trigonal Ca2DyS3 (P-3m1) was studied in PBEsol, where its formation energy per atom equals -2.23 eV per atom.
trigonal InGa3Te3Se (P3m1) was studied in LDA, where its formation energy per atom equals -0.37 eV per atom.
rhombohedral Al4SiGe3O14 (R-3m) was studied in MACE-MPA-0 (machine-learned potential) (remark: without LO-TO splitting), where its maximum zone-center phonon frequency (no LO-TO splitting) equals 971 1/cm.
HfTaNbC3 (Imm2) (-1% uniaxial strain along [100]) was studied in r2SCAN, where its DOS near E_F (about ±0.2 eV) equals 0.283 states/eV per atom, its strain energy E_s equals 1.882 meV per atom and its applied uniaxial stress (σ > 0 for tension) equals -5.215 GPa.